When an aluminum atom occupying a germanium lattice site in hafnium germanate in Cmmm, orthorhombic (1/4 substitution) is calculated with AM05 (remark: doubtful: it includes the strain energy of another functional's geometry), the substitution energy E$_{sub}$ is -1.59 eV.